Calculated properties

| Crystal | Symmetry | System | Theory | Result |
|---|---|---|---|---|
| TiRuNi3Al3 | Amm2 | +1.6% uniaxial strain along [100] | MS0 | density of states within about 0.2 eV of the Fermi energy 0.598 states/eV per atom |
| MoO2 | Pa-3 | +2.4% shear strain between [001] and [110] | r2SCAN | density of states within about 0.4 eV of the Fermi energy 0.233 states/eV per atom; degree of spin polarisation around E_F 96.63 %; maximum local spin moment 1.958 μ_B; strain energy per atom 2.318 meV/atom; shearing stress 2.988 GPa |